r2SCAN molecular dynamics predicts that the recoil ejection of HfCl from the surface of m-HfO₂(1̄11) surface, modified from bare by replacing O with 2 Cl (3.1 nm⁻²) (kick along the outward normal to the group HfCl as a whole with ligands that it shared with its neighbours, which has 4 Hf-O, 1 Hf-Cl and 1 Cl-Hf bonds to the surface and whose Hf lies 2.33 Å below the highest atom, 1.31 nm² cell at 0 K, one trajectory after a recoil of 25.31 eV, the departing fragment being the kicked atoms with any ligands that hung on them, less any that have broken away) has a retarding force on the leaving fragment at 101.2 fs of 6.06 eV/Å, a retarding force on the leaving fragment at 127.43 fs of 0.09 eV/Å, a retarding force on the leaving fragment at 155.63 fs of 3.32 eV/Å, a retarding force on the leaving fragment at 195.96 fs of 1.58 eV/Å, a retarding force on the leaving fragment at 235.58 fs of -0.81 eV/Å and a retarding force on the leaving fragment at 284.21 fs of -0.55 eV/Å. HSE06-D3(BJ)//r2SCAN+rVV10 predicts that the reaction O-SiH2(NHtBu)* + O → O-SiH(NHtBu)* + OH (hydrogen abstraction by a radical; following O-H* + SiH2(NHtBu)2 → O-SiH2(NHtBu)* + tBuNH2; the grafted Si is bonded to one O of the surface) on α-cristobalite SiO2(101) with 4.9 single silanols per nm² (1.63 nm² cell) has a computed thin-slab E_g including surface states prior to reaction of 6.12 eV, a top of the slab's occupied states referenced to vacuum before the step of -7.12 eV, a position of the initial slab's lowest empty electronic state relative to E_vac of -1.00 eV, a computed thin-slab band gap including surface states after the reaction and removal of any gaseous product of 2.91 eV, a slab HOMO energy vs. vacuum after reaction (any gas-phase product removed) of -5.35 eV and a lowest unoccupied orbital energy of the slab on the vacuum scale after the step, once any gaseous product has left of -2.44 eV. LDA on rescaled PBEsol geometries predicts that a kink in the A step (close-packed, with a square microfacet) on the (111) surface of Ir [Fm-3m] (unreconstructed, from the vicinal (659) surface with kinks 9.5 Å apart and terraces 8.9 Å wide) (remark: the same calculation in r2SCAN+rVV10 missed its lab check; not converged with the slab's thickness or the k-mesh) has a kink creation energy of 303 meV, an average distance between independent, thermally generated kinks as estimated at 25 °C of 18000 nm, an average distance between independent, thermally generated kinks as estimated at 200 °C of 230 nm and an average distance between independent, thermally generated kinks as estimated at 400 °C of 26 nm. r2SCAN+rVV10 gives the reaction Ga-O + NH3 → Ga-NH2 + H-O of one molecule with one Ga-O bond in non-crystalline InGaZnO₄ (at one 1.85 Å bond picked for a low product, with the attacked Ga bonded to 5 O, and the leaving O to 1 Ga and 2 In at angles of 97° and 150° to the bond, before the molecule comes) (remark: a learned potential made the glass) a net atomic charge on the attacked Ga (Bader) of 1.92 e and a Bader charge on the leaving O atom of -1.31 e. LAK on r2SCAN geometries predicts that a Zn atom (bonded to 4 O at 1.89 to 2.04 Å) in amorphous oxide with a metal composition of In:Ga:Zn = 2:1:3 (defect-free, quenched sample 6) (remark: such values missed their lab check; a learned potential made the glass) has a ⁶⁷Zn quadrupole coupling constant (C_Q) of -20.8 MHz. one-shot HSE06 on r2SCAN+rVV10 orbitals and geometries gives a substrate-free cubic CeO₂ film (Fm-3m fluorite phase, (110) orientation, 8 cation layers) (at +2% biaxial strain, bare) (remark: not checked against measurements; one-shot gaps come out too wide in this compound; the k-mesh can miss a band edge) an electron affinity referenced to the mean vacuum level of the two surfaces of 1.68 eV and a computed energy band gap (counting any surface states) of 4.06 eV. HSE06 on r2SCAN geometries gives a Ga atom (with a share of the trapped electrons; neighbours O at 1.87, 1.94 and 1.95 Å; nearest metal Zn at 2.33 Å; 5.92 Å from the defect) at interstitial H (charge -1; as a hydroxyl; nearest metals Zn at 2.3 Å, Ga at 2.4 Å, Zn at 2.9 Å, Ga at 2.9 Å and Ga at 3.1 Å) in amorphous Ga-Zn mixed oxide with a molar Ga-to-Zn ratio of 2:1 (remark: such values missed their lab check; a learned potential made the glass; metals trap two of the electrons; includes a lasting rearrangement of the glass) a ⁷¹Ga NMR quadrupolar coupling parameter C_Q of -26.9 MHz and a η (EFG) of 0.16. B3LYP-D4/C-PCM gives the second activated complex formed as HCl splits the aluminum–antimony bond of Al(OH)₂(H₂O)-SbH₂ (a cluster mimicking AlSb) in aqueous solution (3 further explicit waters, etchant at 1 mol/L, its parts already together, a path on which the metal first binds the new group; at this point: Al-Sb breaks) an imaginary frequency (absolute value) of 102 cm⁻¹. r2SCAN on HSE06 geometries gives interstitial Ru in α-Al2O3 [R-3c] (charge 0, spin 1, about S6 symmetry, nucleus: Al with 6 O at 1.84 to 1.98 Å, 3.69 Å from the atom with the most spin, mean of 6 alike) (remark: the ground state is unsure; the isotropic part lacks core polarization) a ²⁷Al isotropic hyperfine coupling constant of 3.70 MHz and a ²⁷Al dipolar hyperfine coupling b (A_∥ = a_iso + 2b) of 0.49 MHz. rev-vdW-DF2 predicts that dissociation of adsorbed AlHF into AlH* and F* on Al-terminated ZrAl₃(110) (D0₂₃ structure) (remark: this method puts whole depositions too far uphill) has a reaction energy with each species adsorbed separately of 0.13 eV. r2SCAN ΔSCF predicts that a Zn atom (with a share of the trapped electrons; neighbours O at 1.95 and 2.13 Å; H at 1.64 Å; nearest metal Zn at 2.40 Å; 1.6 Å from the defect) at an O vacancy holding one H (charge -1; as H on metal; the missing O was bonded to 1 Ga and 3 Zn; nearest metals Zn at 1.6 Å, Zn at 2.2 Å, Zn at 2.2 Å, Ga at 2.3 Å and Zn at 3.3 Å) in amorphous Ga-Zn mixed oxide with a molar Ga-to-Zn ratio of 1:5 (remark: not checked against measurements; a learned potential made the glass; it may ionize in a larger cell; metals trap two of the electrons, and in HSE06 such forms are almost never as stable as charge +1; without the cell's charged background, about 0.2 eV higher per unit of positive charge) has a Zn 2p binding energy relative to the average for zinc in the defect-free film of 0.19 eV. DFT (r2SCAN) predicts that Ag on Zn's site in zinc-blende ZnS [F-43m] (net spin 2 μB at charge +1 and 1 μB at charge 0) (remark: one charge would lose its carrier to a band; depends on the cell's size; such values missed their lab check) has a relaxation energy in charge state +1, from the equilibrium geometry of charge state 0 of 0.11 eV, a Huang–Rhys factor S for relaxation in charge state +1 from the geometry of charge state 0 of 4.5, an effective vibrational energy ħΩ of the charge +1 state along the +1/0 configuration coordinate of 10 meV, a relaxation energy in charge state 0, from the equilibrium geometry of charge state +1 of 0.12 eV, a Huang–Rhys factor S for relaxation in charge state 0 from the geometry of charge state +1 of 4.8 and an effective vibrational energy ħΩ of the charge 0 state along the +1/0 configuration coordinate of 12 meV. DFT (r2SCAN) gives a Zn atom (with a share of the trapped electrons; neighbours O at 2.04, 2.05 and 2.29 Å; nearest metal Ga at 2.54 Å; 1.56 Å from the defect) at an O vacancy with one H 2.5 Å away (charge -1; as H on metal; the missing O was bonded to 2 Ga and 1 Zn; the metals nearest to the vacant site are Ga at 1.4 Å, Zn at 1.6 Å, Ga at 2.9 Å, Ga at 3.4 Å and Zn at 3.4 Å) in amorphous oxide with a metal composition of In:Ga:Zn = 2:3:1 (remark: not checked against measurements; a learned potential made the glass; metals trap two of the electrons, and in HSE06 such forms are almost never as stable as charge +1; without the cell's charged background, about 0.2 eV higher per unit of positive charge; with the core hole its sign may differ) a ΔE_B(Zn 1s, initial state) with respect to the pristine-film Zn average of 0.54 eV and a Zn 1s binding energy shift in the initial-state approximation, relative to the same atom without the defect of 0.46 eV. r2SCAN on HSE06 geometries gives Ti_B in c-BN (charge 0, spin 1/2, about D2d symmetry, nucleus: B with 4 N at 1.55 to 1.57 Å, 4.44 Å from the atom with the most spin, mean of 8 alike) a ¹¹B quadrupolar coupling constant C_Q of -0.12 MHz and a net spin within the atom's Voronoi cell of 0.000 electrons. DFT (r2SCAN) predicts that an O atom (bonded to 3 In and 1 Zn; 3.78 Å from the defect) at an O vacancy (charge +2; the missing O was bonded to 2 In and 2 Zn; nearest metals Zn at 2.1 Å, Zn at 2.3 Å, In at 2.4 Å, In at 2.4 Å and Zn at 2.8 Å) in amorphous In-Zn mixed oxide with a molar In-to-Zn ratio of 1:2 (remark: not checked against measurements; a learned potential made the glass; includes a lasting rearrangement of the glass; without the cell's charged background, about 0.2 eV higher per unit of positive charge; with the core hole its sign may differ) has a ΔE_B(O 1s, initial state) with respect to the pristine-film O average of -0.04 eV and an O 1s binding energy shift in the initial-state approximation, relative to the same atom without the defect of 0.06 eV. harmonic transition-state theory on RPBE//rev-vdW-DF2 predicts that the reaction AlH3(N(CH3)3)* → AlH3* + N(CH3)3* on Al-terminated γ-TiAl(110) precovered with 8.8 Cl per nm² (1.37 nm² cell) (remark: the layer has a lower arrangement that the search missed; the surface itself rearranges; counts from the reactant's rearranged layer; the search may have missed a lower arrangement of the layer; may include a further rebuilding of the surface; the layer is metastable; only an estimate, as no saddle converged; may be too fast, as any rise to the separated fragments isn't counted) has a decadic logarithm of the reactive sticking coefficient at 300 °C in the absence of blocking by the layer of -5.9. r2SCAN-D4//ωB97X-D3(BJ) gives the gas-phase dissociative electron attachment e⁻ + Sc(NMe2)3 → Sc(NMe2)2⁻ + NMe2 (remark: not checked against measurements) a thermochemical threshold E_th(0 K) of 3.06 eV. ωB97M-V//r2SCAN+rVV10 gives WCl₅ on hydroxylated β-Ga₂O₃(010) with 5.8 μ1-OH and 5.8 bridging OH per nm² (coverage 0.73 per nm², intact) (remark: not checked against measurements; a bond of the surface opens) an electronic adsorption energy ΔE_ads, exothermic negative of -2.72 eV. r2SCAN+rVV10 predicts that the reaction N-H* + AlHMe2 → N-AlMe2* + H2 (first ligand exchange) on β-Si₃N₄(0001) slab with 6.0 NH₂ and 6.0 NH surface sites per nm² (1.50 nm² cell) has a H–H separation in the transition state (bond formed in the reaction) of 0.95 angstrom, a TS bond length of the new Al-N bond of 1.84 angstrom, a TS bond length of the scissile N-H bond of 1.43 angstrom, a TS bond length of the scissile Al-H bond of 1.77 angstrom and a TS imaginary frequency (lower bound) of 633 cm⁻¹. a collision-limit estimate on PBE0-D3(BJ) predicts that the gas-phase reaction WOF4(NH3) → WOF4 + NH3 (remark: not checked against measurements) has a maximum possible log10 k∞ at 200 °C, k∞ in s⁻¹ of 5.9, a maximum possible log10 k∞ at 300 °C, k∞ in s⁻¹ of 7.8 and a maximum possible log10 k∞ at 400 °C, k∞ in s⁻¹ of 9.1. transition-state theory on r2SCAN+rVV10 gives the reaction SnCl4(g) + H* → SnCl3* + HCl(g) (exchange with a surface group; the two bonds swap partners) at a surface Sn atom next to Ge on H-terminated Ge(001)-(2×1) (2.56 nm² cell) (remark: not checked against measurements) a base-10 logarithm of the per-site rate (s⁻¹, per free site) of barrier crossing from the gas at 1 Torr and 300 °C of -4.2, a base-10 logarithm of the per-site rate (s⁻¹, per free site) of barrier crossing from the gas at 1 Torr and 400 °C of -3.2, a base-10 logarithm of the per-site rate (s⁻¹, per free site) of barrier crossing from the gas at 1 Torr and 500 °C of -2.4, a log10[k(300 °C)/s⁻¹], starting from the adsorbed state of 3.8, a log10[k(400 °C)/s⁻¹], starting from the adsorbed state of 5.2 and a log10[k(500 °C)/s⁻¹], starting from the adsorbed state of 6.3. DFT (r2SCAN) gives Al_Ga in hexagonal GaN (charge 0, C3v symmetry, local vibrational mode: the 2nd highest of 2, in a phonon gap) a KE(defect Al)/KE(mode) of 0.48, a modal KE fraction (N neighbour, 1.90 Å from defect Al) of 0.08, a fraction of the mode's kinetic energy on a nearby Ga atom (larger contribution of 2 such atoms) of 0.07, a normalised kinetic energy distribution (KED) weight of the Ga atom contributing less to the mode out of 2 nearby of 0.07, a modal KE fraction (N neighbour, 1.89 Å from defect Al) of 0.02 and an angle of the mode eigenvector to the crystallographic c axis at the defect's aluminum atom of 3 °. DFT (PBEsol) gives diffusion of interstitial Cr in cubic BAs [No. 216] (path: the lowest for long-range travel, charge +1) (remark: not checked against measurements) a migration barrier of 1.77 eV, an activation volume for migration (positive when the barrier increases with pressure) of 5.5 Å^3, a dE_m/dε for in-plane biaxial strain, (001) plane (ε > 0 in tension) of -71 meV/%, a min. dE_m/dε over orientations (uniaxial stress ∥ [110], tensile ε > 0) of -70 meV/% and a largest (most positive) strain coefficient of the migration energy among orientations, under uniaxial tension along [110] of 0 meV/%. r2SCAN+rVV10 predicts that the reaction S (adatom) + Ge (top layer) → S (top layer) + Ge (adatom) (an adatom's exchange into the top layer) on clean germanium (001) surface with a 2×1 reconstruction (2.56 nm² cell) (remark: not checked against measurements) has a reaction energy of 0.63 eV and a reaction energy to the product, at the best site found of 0.07 eV. r2SCAN+rVV10 gives a freestanding ZrO₂ membrane with (001) faces and 6 cation layers, derived from the polar oIII polymorph (Pca2_1) (polar axis c, with 1 HCl taken up on each face per 27 Å² cell, faces named by its polarization as cut) (remark: not checked against measurements; the film left that phase as it relaxed, and what it became depends on the search) a surface excess energy per unit area relative to the parent crystal and gaseous HCl at 0 K, averaged over both sides of 0.440 J m-2 and an E_rel w.r.t. monoclinic P21/c bulk and HCl(g) at 0 K of 156.8 meV per cation. PBEsol ΔSCF on HSE06 geometries gives an O atom (bonded to 1 Ga at 1.80 Å and 2 Zn at 1.91 to 2.00 Å; 0.8 Å from the defect's centre; 2.6 Å into the amorphous InGaZn4O7 from the interface) at an O vacancy (charge +2; 2.0 Å into the amorphous InGaZn4O7 from the interface) in a stack of a-HfO₂ on a-InGaZn₄O₇ (remark: atoms' shifts narrowly missed their lab check; one small model of the interface; includes a wider rearrangement of the stack; atoms move off their sites) a ΔE_B(O 1s) relative to the same atom in the defect-free system of 0.25 eV, an initial-state contribution to the O 1s core-level shift relative to the same atom without the defect of 0.09 eV and a contribution of final-state screening to the oxygen 1s XPS shift compared with the same atom without the defect of 0.16 eV. r2SCAN+rVV10 gives lanthanum- and yttrium-doped Pca2_1 Hf₀.₅Zr₀.₅O₂ with the two dopants on 6.25% and 6.25% of the cation sites respectively and 3.12% of the O sites vacant for charge compensation (stress-free, one quasi-random Hf14Zr14La2Y2O62 cell, single domain, axis 1 the long one and 3 along the polarization as counted from fluorite) (remark: not checked against measurements) a stiffness matrix element C11 of 333 GPa, a stiffness matrix element C22 of 366 GPa, a stiffness matrix element C33 of 370 GPa, a stiffness matrix element C23 of 133 GPa, a stiffness matrix element C13 of 120 GPa and a stiffness matrix element C12 of 140 GPa. transition-state theory with Eckart tunneling on PBE0-D3(BJ)//ωB97X-D3(BJ) predicts that the gas-phase abstraction ScCp2Cl + CH3 → ScCp2 + CH3Cl (remark: not checked against measurements) has a log10 of the high-pressure-limit rate constant (cm³ molecule⁻¹ s⁻¹) at 100 °C of -26.9, a log10 of the high-pressure-limit rate constant (cm³ molecule⁻¹ s⁻¹) at 200 °C of -23.6, a log10 of the high-pressure-limit rate constant (cm³ molecule⁻¹ s⁻¹) at 300 °C of -21.7 and a log10 of the high-pressure-limit rate constant (cm³ molecule⁻¹ s⁻¹) at 400 °C of -20.4. PBEsol on HSE06 geometries predicts that Ge_Si-Se_Si in diamond cubic Si (charge +1, spin 1/2, about C3v symmetry, nucleus: Ge with 3 Si at 2.37 to 2.38 Å and 1 Se at 2.66 Å, part of the defect and with the most spin) (remark: probably depends on the cell's size) has a net spin within the atom's Voronoi cell of 0.108 electrons. hybrid DFT (HSE06) gives (Si2O)≡As in place of (Si2O)≡Si• near the HfO₂/Si(001) interface (0.5 Å into the Si from interface 1, the upper (001) face of Si against HfO2) (remark: one site in one model) an integrated spin density in charge state -1 of 1 μ_B, a nearest-neighbour distance of the As atom (As–Si), q = -1 of 2.368 angstrom, an IAO atomic charge of As for the defect in charge state -1 of -0.07 e and a peak single-atom spin from Hirshfeld population analysis, on As, in the -1 charge state of 0.68 μ_B. DFT (r2SCAN) gives tantalum substituted for silicon at the coincidence interface between silicon-terminated CoSi₂(111) and beta-Si₃N₄(0001) (one solute atom per 0.49 nm², matched at 4:1 surface cells, rotated by 0°, Si3N4 strained by -1.2% and -1.2%) (remark: this method missed its lab check; an idealized interface, with no sites tried inside the Si3N4; depends on the coverage, as the cell is narrow; the fracture surfaces are metastable; holds only for this coverage, as the guest rebuilds the face; includes a transfer of charge that parted faces wouldn't have) a solute-induced change in the work of separation per solute atom in the Rice-Wang model, solute on the Si₃N₄ side after fracture (negative = embrittling) of 0.54 eV and a change in Griffith work of interfacial separation due to the solute, per unit area, solute on the Si₃N₄ free surface after cleavage of 0.18 J m-2. PBEsol on HSE06+D3(BJ) geometries predicts that an O dangling bond (backed by two Hf) (charge 0; spin moment 1 μB; 1.2 Å into the amorphous HfO2 from the interface; nearest its centre are O at 0.0 Å, Hf at 2.1 Å and Hf at 2.2 Å) in a stack of amorphous HfO₂ film on a monolayer of MoS₂ (remark: atoms' shifts narrowly missed their lab check; one small model of the interface) has a defect-induced initial-state S 2p core-level shift for one atom 2.9 Å from the defect center of -0.08 eV, a defect-induced initial-state O 1s core-level shift for one atom 3.0 Å from the defect center of 0.04 eV, a defect-induced initial-state O 1s core-level shift for one atom 3.4 Å from the defect center of -0.06 eV, a defect-induced initial-state S 2p core-level shift for one atom 3.4 Å from the defect center of -0.05 eV, a defect-induced initial-state Hf 4f core-level shift for one atom 3.5 Å from the defect center of 0.03 eV and a defect-induced initial-state S 2p core-level shift for one atom 3.6 Å from the defect center of -0.06 eV.